Computed values

- ScInGaAlO6 (Cm): LDA effective mass of electrons 0.35 m₀